DFT results

compound  case  theory  remark  minimum segregation energy over all sites, relative to the most stable bulk Ir site (negative if bound) [eV]
B at the Σ3 (112)[1-10] symmetric tilt grain boundary in fcc Ir  1.38 solute atoms per nm²  PBEsol  the same calculation in r2SCAN missed its lab check  -1.73